Computed values

MS0 predicts that Ir1 Li1 O6 Rb2 (No. 225) has a median optical transition energy E$_{med}$ of 1.973 eV. mBJ gives Bi1 Ca1 I1 O2 (No. 107) (at the lattice parameters of PbBiO$_{2}$I) a median optical transition energy E$_{med}$ of 6.828 eV. HSE06+BSE gives Ba2AuInO4 (P4/mmm) a median optical transition energy E$_{med}$ of 6.550 eV. HSE06+BSE gives Bi1 F2 O2 Y1 (No. 115) a median optical transition energy E$_{med}$ of 6.699 eV. r2SCAN gives As2 Li2 Pb1 Sr1 (No. 164) (at the lattice parameters of Li$_{2}$SrPbSb$_{2}$) a median optical transition energy E$_{med}$ of 2.244 eV. r2SCAN gives Cd1 Mg5 O6 (No. 187) a median optical transition energy E$_{med}$ of 10.12 eV. rMGGAC gives NaGaO$_{2}$ (sodium gallate) (No. 166) a median optical transition energy E$_{med}$ of 8.767 eV. MS0 gives AgRhSe2 (R-3m) a median optical transition energy E$_{med}$ of 1.895 eV. LDA gives SnSe$_{2}$ (tin diselenide) (No. 227) a median optical transition energy E$_{med}$ of 3.831 eV and a DOS near E$_{F}$ (about ±0.4 eV) of 0.339 states/eV per atom. mBJ predicts that RbInF2Cl2 (P4/mmm) (on the lattice of CsInF2Cl2) has a median optical transition energy E$_{med}$ of 13.09 eV. optPBE-vdW predicts that SnCdSe2 (Pmmn) has a median optical transition energy E$_{med}$ of 2.414 eV. TASK gives Sr2MgSe3 (Immm) (on the lattice of Ca2MgSe3) a median optical transition energy E$_{med}$ of 8.077 eV.